Simulation summary

Crystal & Symmetry & Case & Method & Remark & Electron effective mass [m_e] \\
\hline
TiMg2GeO6 & R3 & - & DFT-r2SCAN & - & 1.58 \\
ordered SrHf0.5Ti0.5O3 & C2/m & - & LAK & - & 0.85 \\
W3MoSe8 & Imm2 & - & GFN1-xTB (tight binding) & doubtful & 0.72 \\
Cs2Se5 & P212121 & - & PBEsol+D3(BJ) & doubtful: the k-points may have missed a band edge, or a crossing of bands & 1.15 \\
ordered Ga1.5Al0.5O3 & R3 & - & DFT-r2SCAN & - & 0.30 \\
CdZnS2 & P63mc & +2% biaxial strain in the (10-10) plane, other dimensions held & GLLB-SC & - & 0.18 \\
SnCSi2O8 & Imm2 & - & WC & - & 0.34 \\
ordered Zr0.75Hf0.25O2 & Pmmm & - & DFT-r2SCAN & - & 0.89 \\